DFT results

PdCsCl3 (Pm-3m, cubic); HSE; calculated minimum vertical gap between the valence and conduction bands: 2.17 eV
Ba2TmO3F (P4/nmm); HSE (remark: 4f levels left out); calculated minimum vertical gap between the valence and conduction bands: 4.98 eV